Simulation summary

## β-Si3N4 (P63/m), C on Si's site, charge -3, spin 1/2, about C1 symmetry, nucleus: Si with 4 N at 1.71 to 2.13 Å and 1 C at 1.94 Å, 1.94 Å from the atom with the most spin
r²SCAN on HSE06 geometries results
remark: this charge is never the stable one
net unpaired spin inside the atomic Voronoi polyhedron: -0.008 electrons

## 4H-SiC, V_Si–V_C pair, 4H polytype, charge -1, spin 1/2, on the quasi-cubic site of C and the quasi-cubic site of Si, about Cs symmetry, nucleus: Si with 4 C at 1.84 to 1.90 Å, 1.84 Å from the atom with the most spin
PBEsol on HSE06 geometries results
remark: a mean over unlike nuclei or directions
net unpaired spin inside the atomic Voronoi polyhedron: 0.013 electrons

## monoclinic HfO2 (P21/c), vacancy of O next to interstitial H, charge -2, spin 1/2, on the O site with 4 Hf at a mean 2.20 Å, about C1 symmetry, nucleus: Hf with 6 O at 2.06 to 2.26 Å, 3.38 Å from the atom with the most spin
DD-PBE0 on HSE06 geometries results
net unpaired spin inside the atomic Voronoi polyhedron: 0.121 electrons

## diamond cubic Si (Fd-3m, no. 227), Os_i center, charge -1, spin 1/2, about D2d symmetry, nucleus: Si with 4 Si at 2.35 to 2.36 Å, 4.49 Å from the atom with the most spin, mean of 8 alike
DD-PBE0 on HSE06 geometries results
net unpaired spin inside the atomic Voronoi polyhedron: 0.011 electrons

## sinoite (Si2N2O), V_N–F_O pair, charge +1, spin 1/2, about C1 symmetry, nucleus: F with 1 Si at 1.66 Å, part of the defect, 3.23 Å from the atom with the most spin
r²SCAN on HSE06 geometries results
remark: this charge is never the stable one
net unpaired spin inside the atomic Voronoi polyhedron: 0.019 electrons

## zircon-type HfSiO4, P_Si center, charge 0, spin 1/2, about C2 symmetry, nucleus: P with 4 O at 1.60 to 1.68 Å, part of the defect and with the most spin
PBEsol on HSE06 geometries results
remark: this charge is never the stable one
net unpaired spin inside the atomic Voronoi polyhedron: 0.441 electrons

## m-ZrO2, V_Zr center, charge -3, spin 1/2, about C1 symmetry, nucleus: Zr with 7 O at 2.04 to 2.29 Å, 2.06 Å from the atom with the most spin
r²SCAN on HSE06 geometries results
remark: this charge is never the stable one
net unpaired spin inside the atomic Voronoi polyhedron: -0.015 electrons

## α-quartz SiO2 (P3_221, no. 154), Ga_Si–C_Si pair, charge 0, spin 1/2, about C1 symmetry, nucleus: C with 3 O at 1.23 to 1.31 Å, part of the defect, 2.56 Å from the atom with the most spin
r²SCAN on HSE06 geometries results
net unpaired spin inside the atomic Voronoi polyhedron: -0.001 electrons

## zinc-blende GaP (F-43m), vacancy of Ga, charge -2, spin 1/2, about C3v symmetry, nucleus: P with 3 Ga at 2.35 to 2.36 Å, with the most spin
HSE06 results
net unpaired spin inside the atomic Voronoi polyhedron: 0.630 electrons
site-projected net spin of s character (PAW sphere): 0.029 electrons
p-orbital spin population in the atom's PAW sphere: 0.332 electrons
d-projected spin magnetization within the atom's PAW sphere: -0.002 electrons

## rutile TiO2, V_O center, charge 0, spin 1, about C1 symmetry, nucleus: Ti with 6 O at 1.98 to 2.05 Å, 5.45 Å from the atom with the most spin
PBEsol on HSE06 geometries results
net unpaired spin inside the atomic Voronoi polyhedron: 0.399 electrons

## α-Al2O3 (R-3c, no. 167), V_O–N_O pair, charge +2, spin 1/2, about C1 symmetry, nucleus: Al with 4 O at 1.75 to 1.96 Å and 1 N at 1.86 Å, 1.86 Å from the atom with the most spin
HSE06 results
net unpaired spin inside the atomic Voronoi polyhedron: -0.004 electrons
site-projected net spin of s character (PAW sphere): -0.004 electrons
p-orbital spin population in the atom's PAW sphere: -0.005 electrons
d-projected spin magnetization within the atom's PAW sphere: 0.001 electrons

## C (Fd-3m), As on C's site next to a vacancy of C, charge 0, spin 1/2, about C2h symmetry, nucleus: C with 3 C at 1.51 to 1.55 Å and 1 As at 1.99 Å, 2.74 Å from the atom with the most spin, mean of 2 alike
r²SCAN on HSE06 geometries results
net unpaired spin inside the atomic Voronoi polyhedron: -0.016 electrons